First-principles data

| compound | symmetry | system | method | remark | lowest principal value of the saddle's elastic dipole less the ground state's orientation average (positive if it expands the crystal) [eV] | middle principal value of the saddle's elastic dipole less the ground state's orientation average (positive if it expands the crystal) [eV] | highest principal value of the saddle's elastic dipole less the ground state's orientation average (positive if it expands the crystal) [eV] |
|---|---|---|---|---|---|---|---|
| beta-carborundum | - | Mo hopping between interstitial positions, path: the lowest for long-range travel, charge +1 | HSE06 | not checked against measurements | -3.1 | -1.7 | 5.9 |
| AlAs (aluminium arsenide) | - | diffusion of the Hf_{Al}-V_{Al} complex, path: the lowest for long-range travel, charge -2 | PBEsol | not checked against measurements | -3.8 | 2.4 | 5.3 |
| θ-TaN | P-6m2 | Au migration by the vacancy mechanism, path: the lowest for long-range travel within one plane, on Ta's site, paired with a vacancy of Ta | r²SCAN | a rival form or path lies close; not checked against measurements | -4.1 | -1.7 | 13.7 |
| sphalerite (zinc monosulfide) | - | Al hopping between interstitial positions, path: the lowest for long-range travel, charge +1 | HSE06 | a rival form or path lies close; not checked against measurements | -2.3 | -0.4 | 11.8 |
| theta-aluminum(III) oxide | C2/m | Fe hopping between interstitial positions, path: the lowest for long-range travel along one line, charge +1 | r²SCAN | the supercell may bias an open shell's anisotropy; not checked against measurements | -4.7 | 1.0 | 4.4 |
| fluorite calcium difluoride | - | K hopping between interstitial positions, path: the lowest for long-range travel, charge +1 | PBEsol | not checked against measurements | -1.9 | 5.2 | 9.7 |
| α-quartz germanium(IV) oxide | P3121 | vanadium hopping between interstitial positions, path: the lowest for long-range travel along one line, charge +2 | DD-r²SCAN | a rival form or path lies close; the supercell may bias an open shell's anisotropy; not checked against measurements | -4.3 | -0.7 | 3.4 |
| ZnTe (zinc telluride) | - | O hopping between interstitial positions, path: the lowest for long-range travel, charge 0 | PBEsol | not checked against measurements | -1.1 | -0.5 | 1.6 |
| cubic diamond (carbon) | - | diffusion of the In_{C}-V_{C} complex, path: the lowest for long-range travel, charge -2 | r²SCAN | depends on the cell's size; this method missed its lab check | -23.2 | 24.2 | 51.8 |
| C-type scandium sesquioxide | - | Ge hopping between interstitial positions, path: the lowest for long-range travel, charge +4 | r²SCAN | not checked against measurements | -6.4 | 6.9 | 19.5 |
| rutile SnO2 | P42/mnm | Br migration by the interstitial mechanism, path: the lowest for long-range travel along one line, charge +1 | HSE06 | a rival form or path lies close; not checked against measurements | -16.8 | -9.7 | 17.6 |
| cubic boron nitride | - | Pt hopping between interstitial positions, path: the lowest for long-range travel, charge 0 | PBEsol | not checked against measurements | -6.9 | -3.6 | 2.0 |
| anatase TiO2 | I41/amd | Cu migration by the interstitial mechanism, path: the lowest for long-range travel, charge +1 | HSE06 | not checked against measurements | -3.7 | 2.3 | 7.6 |
| Nb (columbium) | - | diffusion of the Ru_{Nb}-V_{Nb} complex, path: the lowest for long-range travel | r²SCAN | a loosely converged saddle; an unconfirmed saddle; the same calculation in PBEsol missed its lab check | -3.2 | 2.5 | 2.5 |
| W (wolfram) | - | vacancy-mediated vanadium diffusion on the W sublattice, path: the lowest for long-range travel | r²SCAN | a rival form or path lies close; the same calculation in PBEsol missed its lab check | -5.4 | 4.6 | 4.9 |
| rock-salt ZrN | Fm-3m | Ge migration by the vacancy mechanism, path: the lowest for long-range travel, on Zr's site, paired with a vacancy of Zr | RPBE | a rival form or path lies close; not checked against measurements | 3.9 | 8.1 | 21.8 |
| cubic yttrium sesquioxide | Ia-3 | diffusion of the C_{O}-V_{O} complex, path: the lowest for long-range travel, charge -2 | PBEsol | a rival form or path lies close; not checked against measurements | -0.1 | 4.0 | 12.9 |
| zinc-blende GaSb | F-43m | B migration by the vacancy mechanism, path: the lowest for long-range travel, on Ga's site, paired with a vacancy of Ga, charge -3 | r²SCAN | not checked against measurements | -6.3 | 2.8 | 4.6 |
| wurtzite BeO | P63mc | Pt migration by the interstitial mechanism, path: the lowest for long-range travel within one plane, charge 0 | r²SCAN | a rival form or path lies close; not checked against measurements | -5.9 | -2.8 | 6.4 |
| HfSiO4 (hafnium(IV) silicate) | I41/amd | Au hopping between interstitial positions, path: the lowest for long-range travel along one line, charge -1 | PBEsol | a rival form or path lies close; not checked against measurements | -3.2 | 0.6 | 1.8 |
| bcc elemental tantalum | - | diffusion of the Ag_{Ta}-V_{Ta} complex, path: the lowest for long-range travel | RPBE | the same calculation in PBEsol missed its lab check | -1.4 | 3.7 | 3.7 |
| GaAs (gallium monoarsenide) | - | Mn hopping between interstitial positions, path: the lowest for long-range travel, charge +1 | HSE06 | a rival form or path lies close; the same calculation in r2SCAN missed its lab check | -2.1 | 1.6 | 3.4 |
| GaP (gallium monophosphide) | - | B hopping between interstitial positions, path: the lowest for long-range travel, charge -1 | PBEsol | a rival form or path lies close; not checked against measurements | -5.3 | 0.0 | 11.9 |
| Ni (nickel) | - | C hopping between interstitial positions, path: the lowest for long-range travel | RPBE | this method missed its lab check | 0.4 | 4.9 | 4.9 |